First-principles data

[ωB97X-D3(BJ)] the transition state of the gas-phase protolysis SiHI2NH2 + NH3 → SiI2(NH2)2 + H2, singlet path: magnitude of the imaginary frequency = 1508 cm-1, Si-H distance (additional bond between the two reactants) = 1.86 Å, Si-H Mayer bond order (additional bond between the two reactants) = 0.20, total Hirshfeld charge on the first reactant's atoms = -0.17 e
[B3LYP-D4/C-PCM] the first transition state in the aqueous cleavage of the Hf-O bond of Hf(OH)3-OAl(OH)2(H2O) (a cluster model of doped or mixed HfO2) by HF2⁻, 3 further explicit waters, etchant at 1 mol/L, a path on which the metal first binds the new group; at this point: Hf-F forms: magnitude of the imaginary frequency = 95 cm-1, angle between the forming bond and the bond to the leaving group = 87 degrees
[ωB97X-D3(BJ)] the transition state of the gas-phase ligand exchange TaI5 + TiCl4 → TaClI4 + TiCl3I, singlet path, step 1 of 2: magnitude of the imaginary frequency = 18 cm-1, total Hirshfeld charge on the first reactant's atoms = 0.01 e
[ωB97X-D3(BJ)] gas-phase protonolysis TS for Al(C2H5)F2 + HF → AlF3 + C2H6, on the singlet surface: magnitude of the imaginary frequency = 620 cm-1, total Hirshfeld charge on the first reactant's atoms = -0.05 e
[B3LYP-D4/C-PCM] the second transition state in the aqueous cleavage of the Si-N bond of Si(OH)2-NH in the ring Si(OH)2NH(SiH2NH) (a cluster model of silicon nitride) by water (helped by H3PO4), 3 further explicit waters, etchant at 1 mol/L, associative path; at this point: 2 H transfers: magnitude of the imaginary frequency = 653 cm-1
[ωB97X-D3(BJ)] the transition state of the gas-phase ligand exchange PtF6 + BCl3 → PtClF5 + BCl2F, triplet path, step 1 of 2: magnitude of the imaginary frequency = 113 cm-1, total Hirshfeld charge on the first reactant's atoms = -0.23 e, net spin population on the first reactant's atoms = 1.09
[ωB97X-D3(BJ)] transition state of the gas-phase insertion Ti(N(CH3)2)2Cl2 + SiF2 → Ti(N(CH3)2)2(SiClF2)Cl, on the singlet surface: magnitude of the imaginary frequency = 137 cm-1, total Hirshfeld charge on the first reactant's atoms = 0.09 e
[ωB97X-D3(BJ)] transition structure for formation of Rh(CH3)2F4 and Al(CH3)2F via gas-phase ligand exchange of Rh(CH3)F5 with Al(CH3)3, quartet path, step 2 of 2: magnitude of the imaginary frequency = 78 cm-1, F-Al distance (additional bond between the two reactants) = 1.89 Å, F-Al Mayer bond order (additional bond between the two reactants) = 0.41, total Hirshfeld charge on the first reactant's atoms = -0.10 e, net spin population on the first reactant's atoms = 2.13
[ωB97X-D3(BJ)] transition state of the gas-phase ligand exchange MoO2(acac)2 + SiH2Cl2 → MoO2(acac)Cl + SiH2ClOC(CH3)(CHC(CH3)(O)), singlet path; acac: acetylacetonate: magnitude of the imaginary frequency = 89 cm-1, total Hirshfeld charge on the first reactant's atoms = 0.24 e
[ωB97X-D3(BJ)] transition state of the gas-phase silylation MoHCp(CO)3 + SiH4 → MoH(SiH3)(CO)3 + CpH, on the singlet surface: magnitude of the imaginary frequency = 770 cm-1, Mo-H distance (additional bond between the two reactants) = 1.75 Å, Mo-H Mayer bond order (additional bond between the two reactants) = 0.50, H-Si distance (additional bond between the two reactants) = 1.84 Å, H-Si Mayer bond order (additional bond between the two reactants) = 0.32, total Hirshfeld charge on the first reactant's atoms = 0.11 e
[ωB97X-D3(BJ)] gas-phase protonolysis TS for WOCl4 + PH3 → WO(PH2)Cl3 + HCl, on the singlet surface: magnitude of the imaginary frequency = 922 cm-1, total Hirshfeld charge on the first reactant's atoms = -0.14 e
[ωB97X-D3(BJ)] the transition state of the gas-phase protolysis NbCp(CO)4 + N2H4 → Nb(NH2NH)(CO)4 + CpH, singlet path: magnitude of the imaginary frequency = 1049 cm-1, total Hirshfeld charge on the first reactant's atoms = -0.10 e
[ωB97X-D3(BJ)] gas-phase protonolysis TS for Ta(CH3)Cl2I2 + HI → TaCl2I3 + CH4, on the singlet surface: magnitude of the imaginary frequency = 201 cm-1, total Hirshfeld charge on the first reactant's atoms = -0.07 e
[B3LYP-D4/C-PCM] transition state in the aqueous oxidation of the Si-Si bond of SiH2(SiH3)-SiH3 (a cluster model of silicon) by H2O2 with H3O⁺, 3 further explicit waters, etchant at 1 mol/L, its parts already together, one-step oxidation; at this point: 2 Si-O bonds form, Si-Si breaks, O-O breaks and 2 H transfers: magnitude of the imaginary frequency = 451 cm-1
[ωB97X-D3(BJ)] the transition state of the gas-phase protolysis Pt(MeCp)(CH3)3 + CH3CH2OH → Pt(CH3CH2O)(MeCp)(CH3)2 + CH4, singlet path: magnitude of the imaginary frequency = 1334 cm-1, total Hirshfeld charge on the first reactant's atoms = 0.18 e